Relaxed structures from a DFT study of the aqueous cleavage of the Ge-Ge bond of Ge(GeH3)2F-GeH3 (a cluster model of germanium) by OH⁻; 3 further explicit waters

They can include metastable forms and fragments. Learned potentials proposed many of the starting structures.

The reactants' complex (1 F, 4 Ge, 16 H and 4 O atoms, charge -1, singlet), relaxed in B3LYP-D4 in a continuum of water:
25
pbc="F F F"
F -0.393 2.913 -2.174
Ge 0.221 1.463 -1.132
Ge 2.621 1.713 -1.486
Ge -0.696 2.182 1.016
Ge -0.928 -0.32 -2.344
O -0.646 -3.975 -0.091
O -0.982 -1.69 1.129
O 1.109 -0.519 0.253
O -0.594 -0.838 3.579
H 2.917 2.993 -2.297
H 3.356 1.807 -0.133
H 3.181 0.502 -2.26
H -2.009 1.438 1.33
H 0.304 1.914 2.159
H -0.995 3.697 0.97
H -0.069 -1.597 -2.413
H -2.272 -0.663 -1.671
H -1.217 0.16 -3.784
H -1.084 -4.644 0.454
H -0.808 -3.096 0.394
H -1.741 -1.229 0.743
H 0.261 -0.991 0.616
H 1.55 -0.153 1.034
H -0.32 0.085 3.477
H -0.766 -1.156 2.632

The products' complex (1 F, 4 Ge, 16 H and 4 O atoms, charge -1, singlet), relaxed in B3LYP-D4 in a continuum of water:
25
pbc="F F F"
F -0.749 1.749 -3.146
Ge -0.146 0.689 -1.756
Ge 2.243 0.501 -2.294
Ge -1.576 -1.296 -1.994
Ge 0.398 -2.037 1.517
O -0.452 1.641 -0.328
O 1.487 1.731 1.414
O -0.534 1.379 3.356
O -2.392 1.008 1.275
H 2.874 1.908 -2.352
H 2.988 -0.329 -1.232
H 2.431 -0.178 -3.667
H -1.997 -1.465 -3.469
H -0.813 -2.561 -1.556
H -2.845 -1.161 -1.128
H 0.621 -3.527 1.2
H -1.105 -1.723 1.45
H 0.926 -1.733 2.93
H 1.153 -1.181 0.49
H 0.765 1.693 0.701
H 1.947 0.882 1.336
H -1.261 1.221 2.712
H 0.249 1.506 2.774
H -2.551 0.059 1.165
H -1.659 1.225 0.602

An intermediate (1 F, 4 Ge, 16 H and 4 O atoms, charge -1, singlet), relaxed in B3LYP-D4 in a continuum of water:
25
pbc="F F F"
F -1.061 -1.233 1.705
Ge 0.03 -0.048 0.086
Ge 0.855 1.136 2.039
Ge 0.944 -2.248 -0.409
Ge -2.231 0.446 -0.677
O 0.059 3.54 -1.009
O -2.927 -2.902 1.107
O 1.043 1.02 -1.22
O 3.652 0.508 -0.672
H 1.822 2.284 1.668
H -0.321 1.744 2.834
H 1.607 0.167 2.977
H 1.907 -2.212 -1.62
H -0.181 -3.255 -0.73
H 1.732 -2.794 0.803
H -3.076 1.051 0.465
H -2.229 1.453 -1.852
H -2.947 -0.834 -1.162
H -0.892 3.421 -1.146
H -3.287 -2.574 0.27
H -2.199 -2.251 1.33
H 0.867 0.71 -2.122
H 0.433 2.625 -1.106
H 3.699 -0.459 -0.665
H 2.704 0.704 -0.895

An intermediate (1 F, 4 Ge, 16 H and 4 O atoms, charge -1, singlet), relaxed in B3LYP-D4 in a continuum of water:
25
pbc="F F F"
F 1.447 -3.151 0.461
Ge 0.773 -1.457 0.609
Ge 1.507 -0.733 2.827
Ge -1.511 -1.704 -0.243
Ge -1.474 1.847 1.764
O 0.737 -0.849 -3.1
O -0.447 1.609 -2.898
O 1.8 -0.567 -0.594
O 0.955 2.125 -0.613
H 2.925 -1.295 3.051
H 1.531 0.8 2.888
H 0.549 -1.303 3.884
H -1.451 -2.66 -1.451
H -2.048 -0.336 -0.686
H -2.406 -2.305 0.853
H -1.498 0.336 2.297
H -1.562 2.49 3.234
H -3.059 1.904 1.515
H 1.466 -0.717 -1.517
H 0.251 0.015 -3.11
H -0.173 2.233 -3.587
H 1.341 1.222 -0.545
H 0.045 -1.527 -3.051
H 0.048 1.887 -2.083
H 0.257 2.136 0.096
